Computed values

According to rev-vdW-DF2, the band of the Si-O stretch of O bonded to Mo and Si (mixed with the Mo-O stretch of O bonded to Mo and Si; one mode per cell) at the reacting site before the step O-MoCl3(OH)* + H2O → O-MoCl2(OH)2* + HCl (earlier: MoCl5 binds at O-H and loses Cl as HCl, then H2O replaces the grafted group's Cl with OH, releasing HCl) on hydroxylated α-cristobalite SiO2(101) (single silanols, 4.9 OH/nm²) (cell covering 1.6 square nanometres) has a mean bond length ⟨r⟩ of the stretching bonds of 1.678 Å.
According to r2SCAN+rVV10, the band of the Si-N stretch of NH bonded to Mo and Si (mixed with the Mo-N stretch of NH bonded to Mo and Si; the lower in wavenumber of 2 such; one mode per cell) at the reacting site after the step N-H* + MoO2Cl2 → N-MoO2Cl* + HCl on Si(100)-2×1 saturated with one NH2 and one H per dimer (NH2 groups aligned on one side of the row) (cell covering 1.2 square nanometres) (remark: the product may have lower forms) has a mean bond length ⟨r⟩ of the stretching bonds of 1.772 Å, a bond-projected interatomic force constant in Cartesian coordinates of 14.6 eV/Å² and an assigned motion's contribution to the vibrational band of 38 %.
According to DFT-PBEsol, the band of the Si-O stretch of O bonded to Al and Si (mixed with the Al-O stretch of O bonded to Al and Si; one mode per cell) at the reacting site after the step O-H* + SiMe3(NMe2) → O-SiMe3* + HNMe2 on hydroxylated α-Al2O3(1-102) (4.1 terminal OH/nm², 4.1 bridging OH/nm²) (cell covering 1.2 square nanometres) (remark: the product may have lower forms) has a mean bond length ⟨r⟩ of the stretching bonds of 1.654 Å.
According to r2SCAN+rVV10, the band of the Hf-O stretch of O bonded to three Hf (mixed with the antisymmetric Hf-O stretch of OH bonded to two Hf; antisymmetric Hf-O stretch of O bonded to three Hf; the higher in wavenumber of 2 such; one mode per cell) at the reacting site after the step O-H* + O-HfCl3* → (O)2HfCl2* + HCl (earlier: HfCl4 binds at O-H and loses Cl as HCl; one surface proton had also moved) on hydroxylated monoclinic HfO2(001) (bridging OH density 7.6 nm⁻²) (cell covering 1.1 square nanometres) (remark: the product may have lower forms) has a mean bond length ⟨r⟩ of the stretching bonds of 2.087 Å and a bond-projected interatomic force constant in Cartesian coordinates of 6.6 eV/Å².
According to r2SCAN+rVV10, the band of the Ga-O stretch of OH bonded to Ga (the lower in wavenumber of 2 such; one mode per cell) at the reacting site before the step O-H* + TiCl4 → O-TiCl3* + HCl on amorphous InGaZnO4 with 6.9 OH/nm² (cell covering 1.2 square nanometres) (remark: one small patch, and a learned potential made the glass) has a mean bond length ⟨r⟩ of the stretching bonds of 1.824 Å and a bond-projected interatomic force constant in Cartesian coordinates of 16.5 eV/Å².